First-principles data

Calculations on Na3Tm2BiS6 (space group C2/m) with r2SCAN yield an effective mass of electrons at an angle of 5° to [101] of 0.64 mₑ, an electron mass parallel to the b-axis of 0.70 mₑ and an effective mass of electrons at an angle of 6° to [10$\bar{1}$] of 1.0 mₑ.

Calculations on Sc$_2$Zn$_{16}$Ga (space group R3m, no. 160) with r2SCAN yield a ρλ along the worst axis of 22.0 ×10⁻¹⁶ Ω m².

Calculations on (O$_2$)AuF$_6$ (space group P$\bar{1}$, no. 2) with r²SCAN+rVV10 yield a formation energy of -0.8 eV/atom.

Calculations on Rh4CuZn5 (space group P4/mmm) with r2SCAN yield a ρλ along the worst axis of 18.4 ×10⁻¹⁶ Ω m².

With r²SCAN+U, we obtain for Mg2MnO4 (space group P4122) a mean Mg Bader volume of 4.8 Å^3, a mean Mn Bader volume of 6.6 Å^3 and a mean O Bader volume of 13.9 Å^3.

With r2SCAN, we obtain for ThCr2Si2 (space group I4/mmm) a ρλ along the worst axis of 37.7 ×10⁻¹⁶ Ω m².

Calculations on C$_{10}$H$_{11}$ClN$_3$O$_4$P (space group P$\bar{1}$, no. 2) with r²SCAN+rVV10 yield a hole band mass in a direction inclined at 3° to [100] of 6.8 mₑ and a hole effective mass m$_h$* at 4° from [010] of 42 mₑ.

Calculations on Ru2I5Cl (space group Amm2) with r²SCAN+rVV10 yield a Bader partial charge averaged over Ru sites of 0.56 e, a Bader partial charge averaged over I sites of -0.13 e and a Bader partial charge averaged over Cl sites of -0.45 e.

With r2SCAN, we obtain for Pt$_4$Sn (space group I4/m, no. 87) a ħω_p of 5.04 eV, a √⟨v_F²⟩ of 5.04 ×10⁵ m/s, a product of resistivity and mean free path of 10.6 ×10⁻¹⁶ Ω m², a lowest plasma frequency ω$_p$ of 4.79 eV, a max. plasma freq. of 5.16 eV and a resistivity × MFP along the best axis of 10.4 ×10⁻¹⁶ Ω m².

Calculations on Y$_2$CoZn (space group P4/mmm, no. 123) with r2SCAN yield a density of electronic states at ε$_F$ of 0.56 per eV per atom.

With r2SCAN, we obtain for Cs3RbCd2Pb2 (space group Pm) a mean Cs Bader volume of 45.9 Å^3, a mean Rb Bader volume of 36.2 Å^3, a mean Cd Bader volume of 41.8 Å^3 and a mean Pb Bader volume of 58.7 Å^3.

Calculations on Nb$_5$VRh$_2$ (space group P$\bar{4}$m2, no. 115) with r2SCAN yield a ρλ along the worst axis of 16.5 ×10⁻¹⁶ Ω m² and a spin polarization of the current of -25 %.

Calculations on elpasolite Cs$_2$KCeF$_6$ with r²SCAN+U shifted to the HSE06 gap yield an E$_{onset}$ (direct absorption, α = 10/μm) of 5.32 eV, a direct absorption coefficient at 589 nm of 0.00 per μm and a maximum theoretical PV efficiency for a 0.5-micrometer-thick absorber (direct absorption only) of 0.0 %.

Calculations on Ni$_3$Si$_2$ (space group Fdd2, no. 43) with r2SCAN yield a minimum Ni–Si interatomic distance of 2.30 angstrom.

With r2SCAN, we obtain for Ag6AuIn2 (space group C2/m) a ρλ along the worst axis of 11.9 ×10⁻¹⁶ Ω m².

Calculations on C$_6$H$_8$BaO$_{10}$S$_2$ (space group P$\bar{1}$, no. 2) with r²SCAN+rVV10 yield a calculated minimum direct band gap of 3.58 eV.